DFT results

| crystal | symmetry | method | result |
|---|---|---|---|
| orthorhombic AuPd8Fe2 | Immm, orthorhombic | r²SCAN | site-resolved magnetic moment (Fe) 3.56 μB; site-resolved magnetic moment (Au) 0.05 μB |
| hexagonal VSi2 | - | r²SCAN | site-resolved magnetic moment (V) 0.18 μB |